Simulation summary

Nd$_5$NSe$_4$ (1 0 $\bar{2}$) [No. 11]
functional: r2SCAN
surface energy γ: 0.6 J m-2

V$_6$CrHg$_2$ [No. 139]
functional: r2SCAN
shear modulus: 26 GPa
Young's modulus of elasticity: 73 GPa

KNaTe [Pnma], Sb on Te's site
functional: the study of a defect (r²SCAN+rVV10, against HSE06's band edges)
E$_f$(defect) at E$_F$ = (E$_V$ + E$_C$)/2 for the most favorable chemical potentials: 0.72 eV

KBaScMoO6 [F-43m]
functional: r2SCAN
theoretical density: 5.18 g cm⁻³
decomposition energy ΔE$_d$ (compound minus competing phases): 38 meV per atom
cohesive energy E$_c$: 5.83 eV atom⁻¹